Computed values

Task: estimate the r²SCAN result for CrGa2S4 (space group P-3m1).
Answer: net magnetization 0.6 Bohr magnetons per atom

Task: estimate the r²SCAN result for strontium nitride (space group P-3m1).
Answer: density of states within about 0.2 eV of the Fermi energy 0.813 states/eV per atom

Q: What does HSE06 give for MnNiSi4 (space group P4/mmm)?
A: The cell volume per atom is 13 Å³ per atom.

Task: estimate the PBEsol result for Pb3ZnSTe2Se (space group Pm) (uniaxial strain ∥ [001]: +2.4%).
Answer: strain energy 1.499 meV atom⁻¹ and axial stress under uniaxial loading (tensile positive) 0.678 GPa

Q: What does MACE-MPA-0 (machine-learned potential) give for CuHg2InTeS3 (space group P1)?
A: The formation energy from the elements is -0.3 eV per atom.

Q: What does PET-MAD-S 1.6 (machine-learned potential) give for GaIn3Sb3As (space group Pmm2)?
A: The arithmetic mean of the Voigt and Reuss shear moduli is 23.62 GPa, the E_VRH is 60.52 GPa, the ν (Hill average) is 0.281, the calculated Vickers hardness (empirical relation) is 3.567 GPa, the longitudinal sound velocity vl (polycrystalline) is 3.720 km/s and the polycrystalline shear wave velocity is 2.053 km/s.

Task: estimate the HSE06+D3(BJ) result for Hg2AsI2 (space group P-1) (at 4 GPa).
Answer: theoretical smallest valence-to-conduction band gap at the same k-point 1.988 eV

Task: estimate the HSE06 result for InAlS2 (space group C2/c) (using the InAlSe2 cell parameters).
Answer: theoretical bandgap 2.0 eV

Q: What does r²SCAN give for 10H-silicon carbide (space group P3m1) (under biaxial strain of +1% in the (10-10) plane)?
A: The strain energy is 3.648 meV atom⁻¹ and the mean in-plane stress (negative in compression) is 5.564 GPa.

Task: estimate the RPA@r²SCAN result for BaSrIrNiO6 (space group F-43m) (remark: doubtful: it includes the strain energy of another functional's geometry).
Answer: formation energy from the elements -1.8 eV per atom

Task: estimate the PBEsol result for MgPdGa (space group I4mm).
Answer: cell volume per atom 16 Å³ per atom

Task: estimate the PBEsol result for NbCo4Al (space group F-43m).
Answer: density of states within about 0.2 eV of the Fermi energy 1.232 states/eV per atom